Task: estimate the r²SCAN+rVV10 result for the coherent V/TiC(100) film-substrate system, with V strained to the bare substrate (3 atomic layers).
Answer: work function 3.70 eV, shortest distance from the first layer to substrate C 1.97 Å, Bader charge per atom of the first layer 0.42 e, magnitude of the top layer's Hirshfeld spin moment per atom 1.68 μB and top layer's d-band centre relative to the Fermi level 0.87 eV

Task: estimate the transition-state theory on r²SCAN+rVV10 result for tricarbonyl(trimethylenemethane)ruthenium adsorbed on a full inhibitor layer of (dimethylamino)trimethylsilane (bound by SiMe3(NMe2) + H* → SiC3H9* + C2H7N; 3.9 per nm²) on amorphous Ta2O5 with 4.7 OH/nm² (in-plane cell area 1.27 nm²) (remark: not checked against measurements; one patch of a glass that a learned potential made; the slab has a lower form; with estimated vibrations).
Answer: log10 of the rate constant of molecular desorption in s⁻¹ (150 °C) 12.5

Task: estimate the r²SCAN+rVV10 result for RuCp2 adsorbed on bare Ge(100), with buckled dimers (p(2×2)) (coverage 0.78 × 10¹⁴ cm⁻², molecular state) (remark: partly dissociated, with a bond stretched by over 18%).
Answer: deformation energy of the surface 0.61 eV, deformation energy of the adsorbate 4.18 eV, interaction energy of the deformed adsorbate and surface -6.10 eV and nonlocal dispersion term of the adsorption energy -0.60 eV

Task: estimate the r2SCAN result for an In atom (bonded to 6 O; to 4 O without the defect; 2.77 Å from the defect) at interstitial H (charge -1; as a hydroxyl; nearest metals Zn at 2.4 Å, Zn at 2.5 Å, In at 2.8 Å, In at 2.9 Å and In at 2.9 Å) in amorphous 2:2:1 indium-gallium-zinc oxide (remark: not checked against measurements; a learned potential made the glass; metals trap two of the electrons, and in HSE06 such forms are almost never as stable as charge +1; includes a lasting rearrangement of the glass; without the cell's charged background, about 0.2 eV higher per unit of positive charge; with the core hole its sign may differ).
Answer: initial-state In 1s binding-energy shift (relative to its element's mean in the defect-free film) 0.00 eV and initial-state In 1s binding-energy shift (relative to the same atom without the defect) -0.02 eV

Task: estimate the RPBE result for aluminum diffusion along the Σ5 (310)[001] symmetric tilt grain boundary in fcc copper (remark: the same calculation in r2SCAN missed its lab check).
Answer: activation energy including any defect formation (along [001]) 0.70 eV

Q: What does r²SCAN on PBEsol geometries give for Ir80O20 with an amorphous structure (quenched from the melt) (remark: its elements have begun to separate, so it may depend on the cell's size; a learned potential made the glass)?
A: The density of states at the Fermi level is 0.89 states/(eV atom).

Task: estimate the harmonic transition-state theory on rev-vdW-DF2 result for Mo(110): cyclo[CCHCH(O)CHCHCH]* → cyclo[CCCH(O)CHCHCH]* + H* (remark: this method missed its lab check on barriers).
Answer: log10 of the forward rate constant in s⁻¹ (200 °C) 2.7, log10 of the forward rate constant in s⁻¹ (300 °C) 4.6, log10 of the forward rate constant in s⁻¹ (400 °C) 5.9 and log10 of the backward rate constant in s⁻¹ (300 °C, per site at unit coverages) 2.9

Q: What does PBEsol give for the band of the symmetric Si-O stretch of O bonded to C and Si (mixed with the skeletal bend at Si bonded to C and three O; Si-C stretch of CH2 bonded to C and Si; one mode per cell) at the reacting site after the step O-H* + Si(nPr)(OMe)3 → O-Si(nPr)(OMe)2* + MeOH on amorphous SiO2 with 4.1 OH/nm² (1.5 nm² per periodic cell) (remark: not checked against measurements; one small patch, and a learned potential made the glass; the product may have lower forms)?
A: The infrared intensity (per cell, field normal to the surface) is 60 km/mol.